crystal	system	theory	monoclinic angle [degrees]	volume per cation site [Å³]
P21/c monoclinic phase of ZrO2 with Ca dopants on 6.25% of cation sites and Nb co-dopants on 12.5%	fully relaxed, single Zr26Nb4Ca2O64 SQS	r²SCAN+rVV10	99.1	34.87
P21/c Hf0.75Zr0.25O2 with 6.25% of the cations replaced by Gd, charge-balanced by O vacancies at 1.56% site concentration	fully relaxed, single Hf23Zr7Gd2O63 SQS	r²SCAN+rVV10	99.2	35.03
P21/c monoclinic phase of Hf0.5Zr0.5O2 with Ge dopants on 6.25% of cation sites and Ce co-dopants on 6.25%	fully relaxed, single Hf14Zr14Ge2Ce2O64 SQS	r²SCAN+rVV10	98.4	35.03